Computed values

According to RPBE, Cl solute diffusion along the fcc-Ir Σ7 (321)/[$\bar{1}$11] symmetric tilt GB (remark: the same calculation in r2SCAN missed its lab check) has a relative stability of substitutional Cl (energy above the lowest-energy Cl state there) of 0.02 eV and a relative energy of the substitutional Cl–vacancy pair on Ir sites, referenced to the most stable Cl state there of 0.00 eV.
According to r2SCAN meta-GGA, Cl diffusion along the coincidence interface of Mo(110) with Si-terminated 3C-SiC(111) (matched at 6:5 surface cells, rotated by 19.5°, SiC strained by 2.3% and 0.2%) (remark: this method missed its lab check; an idealized interface) has a relative stability of substitutional Cl (energy above the lowest-energy Cl state there) of 0.00 eV, a relative energy of the substitutional Cl–vacancy pair on Mo sites, referenced to the most stable Cl state there of 0.53 eV and a relative energy of the Cl interstitial or interstitialcy, referenced to the most stable Cl state there of 0.87 eV.
According to RPBE, Cl diffusion along the Σ3 (110) twist grain boundary in bcc Mo (remark: the same calculation in r2SCAN missed its lab check) has a relative stability of substitutional Cl (energy above the lowest-energy Cl state there) of 0.00 eV, a relative energy of the substitutional Cl–vacancy pair on Mo sites, referenced to the most stable Cl state there of 1.30 eV and a relative energy of the Cl interstitial or interstitialcy, referenced to the most stable Cl state there of 1.40 eV.
At the DFT (PBEsol) level, chlorine diffusing along a symmetric Σ3 (112)[1$\bar{1}$0] tilt grain boundary in BCC tungsten (remark: the same calculation in r2SCAN missed its lab check) shows a relative stability of substitutional Cl (energy above the lowest-energy Cl state there) of 0.00 eV and a relative energy of the substitutional Cl–vacancy pair on W sites, referenced to the most stable Cl state there of 1.67 eV.
According to RPBE, Cl diffusion along the coincidence interface of Mo(110) with bcc Ta(110) (matched at 9:8 surface cells, rotated by 19.5°, Ta strained by 1.1% and 1.1%) (remark: the same calculation in r2SCAN missed its lab check; an idealized interface; an atom of the conductor has entered the other material) has a relative stability of substitutional Cl (energy above the lowest-energy Cl state there) of 0.00 eV.